{"compound": "sodium cyanide", "space_group": "Imm2", "method": "r2SCAN+rVV10", "holes' distance to the next band at their edge [eV]": 1.58, "electrons' least distance to the next band, among the states near their edge [eV]": 0.68, "least vertical distance from the holes' band to the next, near its edge [eV]": 1.05}
{"compound": "3R-zinc indium sulfide", "method": "r2SCAN+rVV10", "holes' distance to the next band at their edge [eV]": 0.00, "electrons' least distance to the next band, among the states near their edge [eV]": 1.41, "holes' least distance to the next band, among the states near their edge [eV]": 0.00, "mean mass of the heavier carrier [mₑ]": 0.81, "contrast between the electrons' and the holes' directions": 11.5}
{"compound": "Ga3AsS3", "space_group": "Pmn21", "method": "r2SCAN meta-GGA", "holes' distance to the next band at their edge [eV]": 0.19, "electrons' least distance to the next band, among the states near their edge [eV]": 0.44, "holes' least distance to the next band, among the states near their edge [eV]": 0.11, "mean mass of the heavier carrier [mₑ]": 0.34}
{"compound": "Zn2SeCl2", "space_group": "C2", "method": "r2SCAN+rVV10", "holes' distance to the next band at their edge [eV]": 0.22, "electrons' least distance to the next band, among the states near their edge [eV]": 0.96, "holes' least distance to the next band, among the states near their edge [eV]": 0.00, "distance from the electrons' edge to the other spin's [eV]": 0.00, "distance from the holes' edge to the other spin's [eV]": 0.00}
{"compound": "Mg2B2O5", "space_group": "P-1", "method": "r2SCAN meta-GGA", "holes' distance to the next band at their edge [eV]": 0.47, "electrons' least distance to the next band, among the states near their edge [eV]": 1.26, "holes' least distance to the next band, among the states near their edge [eV]": 0.16, "distance from the electrons' edge to the other spin's [eV]": 0.00, "distance from the holes' edge to the other spin's [eV]": 0.00}